Relaxed structures from a DFT study of Zn on Nb's site at the 1/2⟨111⟩ screw dislocation in Nb (Im-3m)

They can include metastable forms and reference structures, such as a clean host or a free molecule. Learned potentials proposed many of the starting structures, and made any amorphous part.

The defect in the dipole's cell (Nb404Zn), relaxed in PBEsol with the first 222 atoms held:
405
Lattice="20.0833 -20.8592 1.4861 20.0833 20.8592 -1.4861 0 0 8.5031" pbc="T T T"
Nb 20.99 17.399 -1.175
Nb 11.526 10.426 -0.655
Nb 15.645 8.146 -0.403
Nb 15.648 12.7 -0.422
Nb 23.69 12.772 -0.394
Nb 19.711 10.424 -0.332
Nb 19.703 15.042 -0.294
Nb 15.62 3.591 -0.241
Nb 6.013 5.881 -0.106
Nb 19.572 19.676 -0.13
Nb 15.473 -1.025 0.122
Nb 10.142 3.651 0.221
Nb 10.147 8.156 0.206
Nb 4.822 -1.022 0.353
Nb 26.31 12.783 0.428
Nb 14.277 5.873 0.534
Nb 14.278 10.423 0.451
Nb 11.457 -8.085 0.644
Nb 11.462 -3.385 0.558
Nb 18.362 8.129 0.621
Nb 18.365 12.718 0.604
Nb 22.359 15.099 0.624
Nb 8.775 1.329 0.714
Nb 4.669 3.598 0.686
Nb 18.322 17.317 0.713
Nb 7.535 -5.726 0.917
Nb 14.212 1.311 0.86
Nb 8.76 5.883 1.038
Nb 18.024 -5.757 1.225
Nb 3.562 -3.392 1.203
Nb 7.447 -1.036 1.178
Nb 18.022 -15.104 1.255
Nb 22.016 -12.722 1.275
Nb 18.009 -10.43 1.293
Nb 14.088 -3.372 1.294
Nb 12.903 8.155 1.34
Nb 26.103 -10.428 1.428
Nb 14.072 -8.076 1.438
Nb 3.401 1.272 1.47
Nb 12.898 3.611 1.486
Nb 17.011 10.423 1.508
Nb 24.991 15.132 1.475
Nb 17.003 5.857 1.586
Nb 21.047 12.747 1.558
Nb 17.01 14.989 1.551
Nb 10.148 -5.739 1.67
Nb 10.145 -1.034 1.655
Nb 20.99 17.399 1.659
Nb 7.389 3.617 1.793
Nb 20.809 -19.681 2.008
Nb 6.207 -3.37 2.03
Nb 16.736 -3.391 2.119
Nb 12.847 -1.041 2.131
Nb 20.678 -15.047 2.173
Nb 20.67 -10.429 2.211
Nb 11.53 5.879 2.225
Nb 11.526 10.426 2.18
Nb 16.691 -12.777 2.273
Nb 24.733 -12.705 2.3
Nb 16.692 -8.084 2.259
Nb 2.158 -1.094 2.29
Nb 12.761 -5.727 2.421
Nb 6.077 1.315 2.434
Nb 15.645 8.146 2.431
Nb 15.648 12.7 2.413
Nb 23.69 12.772 2.44
Nb 28.855 -10.43 2.534
Nb 19.711 10.424 2.502
Nb 19.703 15.042 2.541
Nb 11.511 1.324 2.578
Nb 15.62 3.591 2.593
Nb 8.84 -8.084 2.707
Nb 6.013 5.881 2.729
Nb 19.572 19.676 2.705
Nb 8.831 -3.384 2.768
Nb 15.473 -1.025 2.956
Nb 10.147 8.156 3.04
Nb 19.392 -17.403 3.054
Nb 19.336 -8.107 3.14
Nb 10.142 3.651 3.055
Nb 23.371 -14.994 3.162
Nb 19.334 -12.752 3.156
Nb 23.37 -10.428 3.205
Nb 15.388 -5.726 3.211
Nb 4.822 -1.022 3.187
Nb 15.38 -10.431 3.275
Nb 14.278 10.423 3.285
Nb 26.31 12.783 3.262
Nb 27.473 -12.699 3.39
Nb 11.462 -3.385 3.392
Nb 14.277 5.873 3.369
Nb 18.365 12.718 3.439
Nb 11.457 -8.085 3.478
Nb 8.775 1.329 3.548
Nb 4.669 3.598 3.52
Nb 18.362 8.129 3.456
Nb 22.359 15.099 3.459
Nb 18.322 17.317 3.547
Nb 14.212 1.311 3.694
Nb 7.535 -5.726 3.752
Nb 8.76 5.883 3.872
Nb 22.059 -17.322 4
Nb 3.562 -3.392 4.038
Nb 7.447 -1.036 4.012
Nb 18.022 -15.104 4.089
Nb 22.016 -12.722 4.109
Nb 18.009 -10.43 4.128
Nb 18.024 -5.757 4.059
Nb 14.088 -3.372 4.128
Nb 12.903 8.155 4.175
Nb 26.103 -10.428 4.262
Nb 14.072 -8.076 4.272
Nb 3.401 1.272 4.305
Nb 12.898 3.611 4.321
Nb 17.011 10.423 4.342
Nb 24.991 15.132 4.309
Nb 17.003 5.857 4.421
Nb 21.047 12.747 4.392
Nb 17.01 14.989 4.386
Nb 10.148 -5.739 4.504
Nb 10.145 -1.034 4.489
Nb 20.99 17.399 4.494
Nb 7.389 3.617 4.627
Nb 20.809 -19.681 4.843
Nb 6.207 -3.37 4.864
Nb 20.678 -15.047 5.007
Nb 20.67 -10.429 5.046
Nb 16.736 -3.391 4.953
Nb 12.847 -1.041 4.966
Nb 11.526 10.426 5.014
Nb 16.691 -12.777 5.107
Nb 24.733 -12.705 5.135
Nb 16.692 -8.084 5.093
Nb 2.158 -1.094 5.124
Nb 11.53 5.879 5.059
Nb 15.648 12.7 5.247
Nb 12.761 -5.727 5.255
Nb 6.077 1.315 5.268
Nb 15.645 8.146 5.265
Nb 19.711 10.424 5.336
Nb 23.69 12.772 5.275
Nb 28.855 -10.43 5.368
Nb 11.511 1.324 5.412
Nb 15.62 3.591 5.428
Nb 19.703 15.042 5.375
Nb 8.84 -8.084 5.541
Nb 19.572 19.676 5.539
Nb 8.831 -3.384 5.602
Nb 6.013 5.881 5.563
Nb 15.473 -1.025 5.79
Nb 19.392 -17.404 5.888
Nb 10.142 3.651 5.89
Nb 10.147 8.156 5.874
Nb 23.371 -14.994 5.996
Nb 19.334 -12.752 5.99
Nb 23.37 -10.427 6.039
Nb 19.336 -8.107 5.975
Nb 15.388 -5.726 6.045
Nb 4.822 -1.022 6.022
Nb 15.38 -10.431 6.11
Nb 14.278 10.423 6.12
Nb 26.31 12.783 6.096
Nb 27.473 -12.699 6.225
Nb 11.462 -3.385 6.226
Nb 14.277 5.873 6.203
Nb 11.457 -8.085 6.313
Nb 18.362 8.129 6.29
Nb 18.365 12.718 6.273
Nb 22.359 15.099 6.293
Nb 8.775 1.329 6.382
Nb 4.669 3.598 6.355
Nb 18.322 17.317 6.382
Nb 14.212 1.311 6.529
Nb 7.535 -5.726 6.586
Nb 8.76 5.883 6.706
Nb 22.059 -17.322 6.834
Nb 7.447 -1.036 6.847
Nb 18.022 -15.104 6.923
Nb 22.016 -12.722 6.943
Nb 18.024 -5.757 6.894
Nb 3.562 -3.392 6.872
Nb 18.009 -10.43 6.962
Nb 14.088 -3.372 6.962
Nb 12.903 8.155 7.009
Nb 26.103 -10.428 7.097
Nb 14.072 -8.075 7.106
Nb 3.401 1.272 7.139
Nb 24.991 15.132 7.143
Nb 12.898 3.611 7.155
Nb 17.011 10.423 7.177
Nb 21.047 12.747 7.226
Nb 17.01 14.989 7.22
Nb 10.148 -5.739 7.339
Nb 10.145 -1.034 7.324
Nb 17.003 5.857 7.255
Nb 7.389 3.617 7.461
Nb 20.809 -19.681 7.677
Nb 6.207 -3.37 7.699
Nb 20.678 -15.047 7.841
Nb 16.736 -3.391 7.787
Nb 12.847 -1.041 7.8
Nb 16.691 -12.777 7.942
Nb 20.67 -10.429 7.88
Nb 16.692 -8.084 7.927
Nb 11.53 5.879 7.894
Nb 24.733 -12.705 7.969
Nb 2.158 -1.094 7.958
Nb 12.761 -5.727 8.089
Nb 6.077 1.315 8.103
Nb 28.855 -10.43 8.202
Nb 11.511 1.324 8.247
Nb 8.84 -8.084 8.375
Nb 8.831 -3.384 8.437
Nb 19.392 -17.403 8.723
Nb 23.371 -14.994 8.831
Nb 19.334 -12.752 8.824
Nb 19.336 -8.107 8.809
Nb 15.38 -10.431 8.944
Nb 23.37 -10.427 8.874
Nb 15.388 -5.726 8.88
Nb 27.473 -12.699 9.059
Nb 22.059 -17.322 9.669
Nb 27.621 10.423 -0.592
Nb 23.688 8.088 -0.386
Nb 19.692 5.811 -0.263
Nb 23.626 3.399 -0.242
Nb 34.162 3.36 -0.166
Nb 19.562 1.174 -0.063
Nb 30.19 1.009 0.101
Nb 30.197 5.683 0.185
Nb 27.497 -3.575 0.432
Nb 36.981 -1.272 0.406
Nb 26.312 8.073 0.443
Nb 26.23 3.415 0.597
Nb 22.373 10.428 0.588
Nb 32.928 1.021 0.687
Nb 36.817 3.39 0.671
Nb 22.347 5.757 0.652
Nb 18.312 3.532 0.763
Nb 31.618 -5.889 0.854
Nb 22.245 1.089 0.853
Nb 32.822 5.7 0.947
Nb 18.137 -1.1 1.015
Nb 22.078 -3.528 1.119
Nb 26.22 -1.264 1.064
Nb 35.72 -3.605 1.192
Nb 31.62 -1.312 1.164
Nb 28.923 8.059 1.228
Nb 22.025 -8.128 1.263
Nb 28.867 3.309 1.273
Nb 12.905 12.695 1.323
Nb 14.063 -12.797 1.445
Nb 26.106 -5.853 1.356
Nb 25.005 10.426 1.438
Nb 35.555 1.022 1.516
Nb 24.976 5.749 1.516
Nb 21.043 8.106 1.572
Nb 10.15 -10.441 1.677
Nb 30.229 -8.161 1.678
Nb 30.259 -3.663 1.673
Nb 24.904 1.049 1.745
Nb 20.978 3.454 1.701
Nb 16.891 1.266 1.822
Nb 20.814 -1.185 1.941
Nb 31.515 3.353 1.903
Nb 34.368 -5.887 1.987
Nb 31.532 8.059 1.996
Nb 20.691 -5.811 2.145
Nb 24.772 -3.57 2.145
Nb 27.621 10.424 2.244
Nb 24.739 -8.14 2.288
Nb 28.941 -1.415 2.289
Nb 34.317 -1.323 2.275
Nb 27.608 5.687 2.282
Nb 38.224 1.092 2.42
Nb 12.761 -10.44 2.468
Nb 28.849 -5.882 2.506
Nb 27.566 0.989 2.525
Nb 23.691 8.08 2.456
Nb 23.643 3.39 2.595
Nb 19.695 5.81 2.573
Nb 34.17 3.362 2.668
Nb 19.571 1.172 2.764
Nb 33.003 -3.629 2.924
Nb 23.513 -1.251 2.882
Nb 30.266 1.006 2.939
Nb 19.402 -3.461 3.007
Nb 30.216 5.709 3.027
Nb 23.387 -5.846 3.137
Nb 15.381 -15.141 3.232
Nb 36.989 -1.273 3.239
Nb 27.488 -3.605 3.27
Nb 26.316 8.073 3.281
Nb 27.475 -8.155 3.379
Nb 26.287 3.345 3.421
Nb 22.373 10.429 3.421
Nb 32.935 1.02 3.513
Nb 36.822 3.392 3.505
Nb 22.351 5.753 3.491
Nb 18.313 3.531 3.596
Nb 31.622 -5.896 3.691
Nb 22.238 1.086 3.693
Nb 18.14 -1.097 3.849
Nb 32.829 5.704 3.782
Nb 26.201 -1.275 3.897
Nb 35.717 -3.606 4.027
Nb 22.083 -3.523 3.955
Nb 31.646 -1.352 4.009
Nb 22.023 -8.129 4.098
Nb 28.901 3.333 4.113
Nb 28.921 8.058 4.062
Nb 26.11 -5.854 4.193
Nb 12.906 12.693 4.16
Nb 14.064 -12.797 4.278
Nb 35.567 1.022 4.346
Nb 24.993 5.728 4.335
Nb 25.006 10.427 4.274
Nb 21.044 8.106 4.407
Nb 10.15 -10.443 4.511
Nb 30.23 -8.163 4.514
Nb 30.251 -3.651 4.516
Nb 20.982 3.457 4.532
Nb 24.926 1.039 4.589
Nb 16.889 1.266 4.655
Nb 31.542 3.373 4.741
Nb 34.371 -5.894 4.823
Nb 20.813 -1.191 4.771
Nb 31.534 8.066 4.832
Nb 20.692 -5.808 4.979
Nb 24.777 -3.565 4.973
Nb 24.74 -8.138 5.126
Nb 28.908 -1.344 5.095
Nb 34.317 -1.326 5.113
Nb 27.613 5.692 5.132
Nb 27.623 10.421 5.076
Nb 12.763 -10.438 5.301
Nb 28.851 -5.877 5.34
Nb 38.223 1.091 5.258
Nb 23.692 8.081 5.289
Nb 23.641 3.388 5.423
Nb 19.695 5.809 5.405
Nb 27.588 1.031 5.473
Nb 34.172 3.366 5.501
Nb 19.57 1.175 5.598
Nb 23.516 -1.244 5.734
Nb 30.346 1.012 5.746
Nb 33.002 -3.631 5.763
Nb 19.399 -3.461 5.84
Nb 30.22 5.716 5.854
Nb 23.393 -5.84 5.974
Nb 15.386 -15.137 6.067
Nb 27.491 -3.57 6.107
Nb 36.981 -1.275 6.075
Nb 26.311 8.069 6.112
Nb 27.477 -8.149 6.215
Nb 26.268 3.361 6.262
Nb 36.819 3.393 6.341
Nb 22.351 5.759 6.321
Nb 22.374 10.426 6.255
Nb 32.95 1.019 6.355
Nb 18.312 3.532 6.432
Nb 31.616 -5.886 6.522
Nb 22.21 1.091 6.511
Nb 32.828 5.708 6.621
Nb 26.204 -1.228 6.736
Nb 18.141 -1.097 6.684
Nb 22.084 -3.526 6.79
Nb 22.025 -8.127 6.931
Nb 35.718 -3.608 6.863
Nb 31.599 -1.351 6.856
Nb 28.903 3.314 6.947
Nb 28.922 8.063 6.899
Nb 26.112 -5.843 7.029
Nb 12.907 12.692 6.993
Nb 14.065 -12.795 7.115
Nb 25.006 10.43 7.106
Nb 35.559 1.022 7.183
Nb 24.993 5.719 7.175
Nb 21.043 8.106 7.24
Nb 10.152 -10.44 7.347
Nb 30.23 -8.159 7.348
Nb 30.246 -3.644 7.342
Nb 24.832 1.058 7.408
Nb 20.977 3.459 7.371
Nb 16.89 1.265 7.488
Nb 20.809 -1.188 7.609
Nb 31.525 3.352 7.577
Nb 34.367 -5.889 7.657
Nb 31.531 8.062 7.67
Nb 20.692 -5.809 7.814
Nb 24.788 -3.531 7.815
Nb 28.862 -1.273 7.933
Nb 34.307 -1.324 7.948
Nb 24.74 -8.137 7.958
Nb 27.599 5.705 7.96
Nb 12.763 -10.439 8.136
Nb 38.225 1.091 8.091
Nb 28.849 -5.868 8.173
Zn 27.418 1.109 8.252
Nb 32.998 -3.622 8.593
Nb 23.496 -1.241 8.559
Nb 19.399 -3.461 8.676
Nb 23.389 -5.842 8.802
Nb 15.384 -15.138 8.903
Nb 27.475 -8.153 9.047

The defect in the dipole's cell (Nb404Zn), relaxed in PBEsol with the first 222 atoms held:
405
Lattice="20.0833 -20.8592 1.4861 20.0833 20.8592 -1.4861 0 0 8.5031" pbc="T T T"
Nb 34.175 3.365 -0.151
Nb 6.013 5.881 -0.106
Nb 15.473 -1.025 0.122
Nb 30.237 1.029 0.224
Nb 10.142 3.651 0.221
Nb 30.234 5.734 0.209
Nb 27.484 -3.616 0.392
Nb 11.457 -8.085 0.644
Nb 11.462 -3.385 0.558
Nb 32.935 1.031 0.701
Nb 8.775 1.329 0.714
Nb 36.821 3.387 0.676
Nb 4.669 3.598 0.686
Nb 26.17 -1.316 1.019
Nb 18.139 -1.093 1.017
Nb 32.847 5.721 0.962
Nb 8.76 5.883 1.038
Nb 22.065 -3.538 1.114
Nb 18.024 -5.757 1.225
Nb 31.607 -1.334 1.165
Nb 7.447 -1.036 1.178
Nb 18.022 -15.104 1.255
Nb 22.016 -12.722 1.275
Nb 18.009 -10.43 1.293
Nb 22.019 -8.134 1.258
Nb 26.105 -5.878 1.344
Nb 14.088 -3.372 1.294
Nb 28.92 3.38 1.321
Nb 26.103 -10.428 1.428
Nb 14.072 -8.076 1.438
Nb 14.071 -12.788 1.451
Nb 35.56 1.017 1.526
Nb 3.401 1.272 1.47
Nb 10.148 -5.739 1.67
Nb 30.24 -3.655 1.658
Nb 10.145 -1.034 1.655
Nb 7.389 3.617 1.793
Nb 20.811 -1.182 1.946
Nb 31.551 3.379 1.945
Nb 20.809 -19.681 2.008
Nb 31.542 8.079 2.007
Nb 20.682 -5.812 2.14
Nb 24.762 -3.595 2.12
Nb 16.736 -3.391 2.119
Nb 28.871 -1.329 2.136
Nb 12.847 -1.041 2.131
Nb 20.678 -15.047 2.173
Nb 20.67 -10.429 2.211
Nb 16.691 -12.777 2.273
Nb 24.733 -12.705 2.3
Nb 24.736 -8.151 2.282
Nb 16.692 -8.084 2.259
Nb 12.761 -5.727 2.421
Nb 38.224 1.089 2.424
Nb 6.077 1.315 2.434
Nb 12.764 -10.432 2.472
Nb 28.852 -5.884 2.488
Nb 27.535 1.036 2.581
Nb 11.511 1.324 2.578
Nb 34.175 3.365 2.683
Nb 6.013 5.881 2.729
Nb 8.831 -3.384 2.768
Nb 23.49 -1.273 2.89
Nb 19.394 -3.457 3.008
Nb 15.473 -1.025 2.956
Nb 30.234 5.734 3.043
Nb 19.392 -17.403 3.054
Nb 19.336 -8.107 3.14
Nb 23.378 -5.862 3.127
Nb 30.237 1.029 3.058
Nb 10.142 3.651 3.055
Nb 15.39 -15.137 3.239
Nb 23.371 -14.994 3.162
Nb 19.334 -12.752 3.156
Nb 23.37 -10.428 3.205
Nb 15.388 -5.726 3.211
Nb 27.484 -3.616 3.227
Nb 15.38 -10.431 3.275
Nb 27.473 -12.699 3.39
Nb 27.478 -8.159 3.373
Nb 11.462 -3.385 3.392
Nb 11.457 -8.085 3.478
Nb 32.935 1.031 3.535
Nb 8.775 1.329 3.548
Nb 36.821 3.387 3.51
Nb 4.669 3.598 3.52
Nb 32.847 5.721 3.796
Nb 22.065 -3.538 3.949
Nb 26.17 -1.316 3.853
Nb 18.139 -1.093 3.851
Nb 8.76 5.883 3.872
Nb 22.059 -17.322 4
Nb 31.607 -1.334 3.999
Nb 7.447 -1.036 4.012
Nb 18.022 -15.104 4.089
Nb 22.016 -12.722 4.109
Nb 18.009 -10.43 4.128
Nb 22.019 -8.134 4.092
Nb 18.024 -5.757 4.059
Nb 14.088 -3.372 4.128
Nb 26.105 -5.878 4.179
Nb 28.92 3.38 4.155
Nb 14.071 -12.788 4.286
Nb 26.103 -10.428 4.262
Nb 14.072 -8.076 4.272
Nb 3.401 1.272 4.305
Nb 35.56 1.017 4.36
Nb 10.148 -5.739 4.504
Nb 30.24 -3.655 4.492
Nb 10.145 -1.034 4.489
Nb 7.389 3.617 4.627
Nb 20.809 -19.681 4.843
Nb 20.811 -1.182 4.78
Nb 31.551 3.379 4.78
Nb 31.542 8.079 4.841
Nb 20.678 -15.047 5.007
Nb 20.67 -10.429 5.046
Nb 20.682 -5.812 4.975
Nb 24.762 -3.596 4.954
Nb 16.736 -3.391 4.953
Nb 28.871 -1.329 4.97
Nb 12.847 -1.041 4.966
Nb 16.691 -12.777 5.107
Nb 24.733 -12.705 5.135
Nb 24.736 -8.151 5.116
Nb 16.692 -8.084 5.093
Nb 12.764 -10.432 5.306
Nb 28.852 -5.884 5.322
Nb 12.761 -5.727 5.255
Nb 38.224 1.089 5.258
Nb 6.077 1.315 5.268
Nb 27.535 1.036 5.416
Nb 11.511 1.324 5.412
Nb 34.175 3.365 5.518
Nb 8.831 -3.384 5.602
Nb 6.013 5.881 5.563
Nb 23.49 -1.273 5.725
Nb 19.394 -3.457 5.843
Nb 15.473 -1.025 5.79
Nb 19.392 -17.404 5.888
Nb 30.237 1.029 5.892
Nb 10.142 3.651 5.89
Nb 30.234 5.734 5.878
Nb 23.371 -14.994 5.996
Nb 19.334 -12.752 5.99
Nb 23.37 -10.427 6.039
Nb 19.336 -8.107 5.975
Nb 23.378 -5.862 5.961
Nb 15.388 -5.726 6.045
Nb 15.39 -15.137 6.073
Nb 15.38 -10.431 6.11
Nb 27.484 -3.616 6.061
Nb 27.473 -12.699 6.225
Nb 27.478 -8.159 6.207
Nb 11.462 -3.385 6.226
Nb 11.457 -8.085 6.313
Nb 36.821 3.387 6.344
Nb 32.935 1.031 6.37
Nb 8.775 1.329 6.382
Nb 4.669 3.598 6.355
Nb 32.847 5.721 6.63
Nb 26.17 -1.316 6.688
Nb 18.139 -1.093 6.686
Nb 8.76 5.883 6.706
Nb 22.059 -17.322 6.834
Nb 22.065 -3.538 6.783
Nb 31.607 -1.334 6.833
Nb 7.447 -1.036 6.847
Nb 18.022 -15.104 6.923
Nb 22.016 -12.722 6.943
Nb 22.019 -8.134 6.926
Nb 18.024 -5.757 6.894
Nb 18.009 -10.43 6.962
Nb 26.105 -5.878 7.013
Nb 14.088 -3.372 6.962
Nb 28.92 3.38 6.99
Nb 14.071 -12.788 7.12
Nb 26.103 -10.428 7.097
Nb 14.072 -8.075 7.106
Nb 3.401 1.272 7.139
Nb 35.56 1.017 7.195
Nb 10.148 -5.739 7.339
Nb 30.24 -3.655 7.327
Nb 10.145 -1.034 7.324
Nb 7.389 3.617 7.461
Nb 20.811 -1.182 7.614
Nb 31.551 3.379 7.614
Nb 20.809 -19.681 7.677
Nb 31.542 8.079 7.675
Nb 20.678 -15.047 7.841
Nb 20.682 -5.812 7.809
Nb 24.762 -3.595 7.789
Nb 16.736 -3.391 7.787
Nb 28.871 -1.329 7.804
Nb 12.847 -1.041 7.8
Nb 16.691 -12.777 7.942
Nb 20.67 -10.429 7.88
Nb 16.692 -8.084 7.927
Nb 24.733 -12.705 7.969
Nb 24.736 -8.151 7.951
Nb 12.764 -10.432 8.14
Nb 12.761 -5.727 8.089
Nb 38.224 1.089 8.092
Nb 6.077 1.315 8.103
Nb 28.852 -5.884 8.157
Nb 11.511 1.324 8.247
Nb 27.535 1.036 8.25
Nb 8.831 -3.384 8.437
Nb 23.49 -1.273 8.559
Nb 19.392 -17.403 8.723
Nb 19.394 -3.457 8.677
Nb 23.371 -14.994 8.831
Nb 19.334 -12.752 8.824
Nb 19.336 -8.107 8.809
Nb 23.378 -5.862 8.795
Nb 15.39 -15.137 8.907
Nb 15.38 -10.431 8.944
Nb 23.37 -10.427 8.874
Nb 15.388 -5.726 8.88
Nb 27.478 -8.159 9.042
Nb 27.473 -12.699 9.059
Nb 22.059 -17.322 9.669
Nb 20.986 17.395 -1.179
Nb 11.53 10.426 -0.658
Nb 27.61 10.428 -0.589
Nb 23.668 8.087 -0.373
Nb 15.664 8.159 -0.396
Nb 15.666 12.689 -0.413
Nb 23.668 12.764 -0.388
Nb 19.699 5.83 -0.254
Nb 19.714 10.423 -0.323
Nb 19.704 15.021 -0.285
Nb 15.623 3.597 -0.237
Nb 19.572 1.181 -0.069
Nb 19.575 19.673 -0.131
Nb 10.149 8.156 0.205
Nb 36.982 -1.278 0.411
Nb 4.823 -1.022 0.352
Nb 26.301 8.074 0.443
Nb 14.27 10.424 0.439
Nb 26.301 12.781 0.43
Nb 14.282 5.878 0.537
Nb 26.292 3.369 0.585
Nb 22.361 5.74 0.645
Nb 18.379 8.156 0.641
Nb 22.347 10.425 0.596
Nb 18.38 12.694 0.623
Nb 22.362 15.111 0.615
Nb 18.324 17.312 0.714
Nb 31.624 -5.89 0.841
Nb 18.317 3.54 0.765
Nb 7.532 -5.726 0.918
Nb 22.243 1.089 0.861
Nb 14.214 1.313 0.86
Nb 35.717 -3.609 1.198
Nb 3.559 -3.396 1.2
Nb 28.922 8.08 1.237
Nb 12.908 8.155 1.338
Nb 12.913 12.694 1.321
Nb 12.898 3.613 1.488
Nb 24.99 5.726 1.502
Nb 17.011 10.425 1.506
Nb 24.977 10.426 1.45
Nb 24.988 15.127 1.473
Nb 17.014 5.879 1.597
Nb 21.046 8.103 1.571
Nb 21.047 12.746 1.555
Nb 17.02 14.97 1.563
Nb 10.145 -10.432 1.684
Nb 30.237 -8.16 1.673
Nb 20.985 3.457 1.703
Nb 20.988 17.395 1.657
Nb 24.908 1.021 1.755
Nb 16.892 1.27 1.825
Nb 34.373 -5.888 1.989
Nb 6.206 -3.373 2.03
Nb 11.533 5.881 2.226
Nb 11.532 10.425 2.18
Nb 27.615 10.428 2.239
Nb 34.307 -1.323 2.279
Nb 2.159 -1.094 2.289
Nb 27.619 5.724 2.293
Nb 15.654 8.152 2.43
Nb 15.656 12.695 2.412
Nb 23.676 12.767 2.437
Nb 28.857 -10.43 2.532
Nb 23.676 8.085 2.452
Zn 19.689 10.425 2.486
Nb 19.7 15.033 2.54
Nb 23.643 3.39 2.596
Nb 15.621 3.593 2.591
Nb 19.697 5.817 2.573
Nb 8.838 -8.083 2.708
Nb 19.573 19.675 2.704
Nb 19.571 1.18 2.767
Nb 32.994 -3.623 2.922
Nb 10.149 8.156 3.039
Nb 36.982 -1.278 3.245
Nb 4.822 -1.023 3.185
Nb 26.305 8.073 3.277
Nb 14.301 10.424 3.277
Nb 26.306 12.782 3.264
Nb 26.292 3.37 3.418
Nb 14.28 5.875 3.372
Nb 22.368 10.425 3.42
Nb 18.362 12.728 3.442
Nb 22.347 15.08 3.449
Nb 22.346 5.77 3.478
Nb 18.363 8.122 3.459
Nb 18.323 17.315 3.548
Nb 18.316 3.537 3.599
Nb 31.624 -5.889 3.677
Nb 22.241 1.09 3.695
Nb 14.212 1.312 3.697
Nb 7.533 -5.727 3.752
Nb 35.714 -3.604 4.026
Nb 3.56 -3.396 4.039
Nb 28.924 8.081 4.07
Nb 12.91 8.157 4.173
Nb 12.913 12.693 4.156
Nb 12.898 3.611 4.323
Nb 24.987 5.728 4.336
Nb 17.041 10.424 4.325
Nb 25.012 10.427 4.279
Nb 24.986 15.125 4.307
Nb 16.994 5.846 4.433
Nb 21.033 8.12 4.391
Nb 21.032 12.729 4.375
Nb 17 15.001 4.398
Nb 10.149 -10.432 4.52
Nb 30.237 -8.161 4.507
Nb 20.985 3.459 4.538
Nb 20.989 17.393 4.491
Nb 24.907 1.024 4.591
Nb 16.892 1.27 4.659
Nb 34.371 -5.887 4.822
Nb 6.206 -3.374 4.863
Nb 11.533 10.426 5.011
Nb 34.305 -1.32 5.116
Nb 2.157 -1.096 5.122
Nb 27.618 5.726 5.128
Nb 11.534 5.881 5.061
Nb 27.611 10.428 5.079
Nb 15.668 12.692 5.238
Nb 23.673 8.095 5.279
Nb 15.666 8.154 5.255
Nb 19.71 10.425 5.31
Nb 23.672 12.756 5.265
Nb 28.858 -10.43 5.368
Nb 23.642 3.391 5.426
Nb 15.621 3.594 5.43
Nb 19.693 5.827 5.399
Nb 19.697 15.023 5.366
Nb 8.84 -8.084 5.542
Nb 19.573 19.674 5.539
Nb 19.57 1.18 5.602
Nb 32.993 -3.622 5.757
Nb 10.15 8.157 5.872
Nb 4.821 -1.026 6.021
Nb 36.982 -1.278 6.079
Nb 26.304 8.07 6.114
Nb 14.282 10.423 6.12
Nb 26.304 12.785 6.1
Nb 14.278 5.879 6.207
Nb 26.292 3.37 6.252
Nb 22.356 5.751 6.323
Nb 18.373 8.147 6.299
Nb 22.351 10.424 6.26
Nb 18.375 12.702 6.283
Nb 22.359 15.1 6.294
Nb 18.319 3.542 6.437
Nb 18.325 17.31 6.386
Nb 31.625 -5.888 6.512
Nb 22.242 1.089 6.528
Nb 14.212 1.31 6.531
Nb 7.532 -5.729 6.587
Nb 35.715 -3.605 6.864
Nb 3.56 -3.397 6.87
Nb 28.924 8.081 6.907
Nb 12.912 8.157 7.005
Nb 12.917 12.693 6.988
Nb 25.002 10.427 7.104
Nb 24.987 15.124 7.139
Nb 12.899 3.612 7.158
Nb 24.988 5.73 7.167
Nb 21.036 8.117 7.229
Nb 17.032 10.424 7.164
Nb 21.037 12.731 7.214
Nb 17.01 14.988 7.222
Nb 30.237 -8.162 7.341
Nb 17.003 5.86 7.256
Nb 10.15 -10.432 7.352
Nb 24.909 1.02 7.425
Nb 20.983 3.456 7.371
Nb 16.892 1.271 7.494
Nb 34.37 -5.89 7.658
Nb 6.206 -3.373 7.697
Nb 11.533 5.882 7.893
Nb 34.305 -1.32 7.95
Nb 2.158 -1.095 7.956
Nb 27.617 5.723 7.962
Nb 28.855 -10.431 8.201
Nb 23.643 3.391 8.26
Nb 8.839 -8.084 8.378
Nb 32.995 -3.623 8.593
